DFT results

The 155Gd Mössbauer spectrum of GdBi2O4Cl (space group P4/mmm) was studied in DFT-r2SCAN, where its Gd IS (vs. SmPd3 source) equals 0.53 mm/s, its quadrupole coupling eQV_zz at the Gd site equals -3.15 mm/s, its EFG V_zz (Gd) equals -7.15 ×10²¹ V/m² and its EFG asymmetry parameter η at the Gd site equals 0.00.